Calculated properties

At the DD-PBE0 on HSE06 geometries level, the C_O defect in monoclinic zirconium oxide (charge +3, spin 1/2, on the O site with 3 Zr at a mean 2.09 Å, about C1 symmetry, nucleus: Zr with 6 O at 2.03 to 2.32 Å and 1 C at 2.48 Å, 2.48 Å from the atom with the most spin) (remark: the isotropic part is numerically unsure by about 3 MHz; the isotropic part lacks core polarization) shows an isotropic component of the ⁹¹Zr hyperfine tensor of -39.4 MHz.
According to hybrid DFT (HSE06), the Sb_Hf defect in monoclinic ordered Hf₀.₅Zr₀.₅O₂ (space group Pc, no. 7) (polar orthorhombic phase, Hf and Zr in alternate (001) planes, charge -2, spin 1/2, about C1 symmetry, nucleus: Zr with 7 O at 2.08 to 2.29 Å, 3.33 Å from the atom with the most spin) (remark: hardly checked against measurements for such a metal; this charge is never the stable one; a lower, rearranged state exists; much of the isotropic part may be the PAW potential's error; the isotropic part is numerically unsure by about 3 MHz; the orbital term is left out, and may be large; the isotropic part lacks core polarization) has an isotropic component of the ⁹¹Zr hyperfine tensor of 40.7 MHz.